DFT results

When an N atom (bonded to 3 C and Al) of intact adsorbed AlH3(NEtMe2) on SiO$_2$(101) (α-cristobalite, single SiOH: 4.9 nm⁻²) (surface coverage 0.61 nm⁻²) is calculated with PBEsol ΔSCF on r2SCAN+rVV10 geometries (remark: not checked against measurements), the core-level N 1s binding-energy shift (relative to N bonded to 3 C and Al in gaseous AlH3(NEtMe2)) is -0.52 eV.